DFT results

r²SCAN and r²SCAN+rVV10 gives Ag4TiTe4 (I-42m) a highest polar LO phonon frequency of 255 cm-1.